DFT results

PBEsol ΔSCF on r2SCAN+rVV10 geometries run on clean RuAl(110), surface Ru atom (bonded to 6 Al and 4 Ru, and to Ta and Cl of the adsorbate; 0.1 Å above the adsorbate-free surface's top heavy atom; one of 2 alike) beside reacted TaCl5 (split into Cl4Ta (on Al and Ru) and Cl (on Al and Ru)), 1.00 nm⁻² coverage (remark: its lab check passed, but had no case like this; other products may be lower) finished: EB(Ru 3d5/2) − EB(substrate Ru 3d5/2) = 0.50 eV